Simulation summary

Task: estimate the HSE06 result for SrTiF5 (strontium titanium fluoride) (space group #15).
Answer: average bond length from Sr to its 7 closest atoms 2.479 Å

Task: estimate the r²SCAN result for ordered Ba0.25Sr0.75ZnO2 (space group #6).
Answer: average bond length from Sr to its 7 closest atoms 2.630 Å and average bond length from Ba to its 7 closest atoms 2.746 Å